## amorphous SiO$_2$ film surface carrying 4.1 fluorine atoms per nm², ligand transfer F* + NbCl5 → Cl* + NbFCl4, which hands Cl to a top Si atom (originally bonded to 3 O and 1 F), 1.45 nm² surface cell
transition-state theory on HSE06-D3(BJ)//r²SCAN+rVV10 results
remark: r2SCAN+rVV10 missed its lab check on barriers; one patch of a glass that a learned potential made; the surface is metastable, as it has a lower form
log10 of the rate of passing over the activation barrier in s⁻¹ per available site, gas reactant at 1 Torr, 150 °C: -7.8
log10 of the rate of passing over the activation barrier in s⁻¹ per available site, gas reactant at 1 Torr, 250 °C: -6.3
log10 of the rate of passing over the activation barrier in s⁻¹ per available site, gas reactant at 1 Torr, 350 °C: -5.3
log10 k (k in s⁻¹) at 150 °C, starting from the adsorbed state: -4.1
log10 k (k in s⁻¹) at 250 °C, starting from the adsorbed state: -1.0
log10 k (k in s⁻¹) at 350 °C, starting from the adsorbed state: 1.0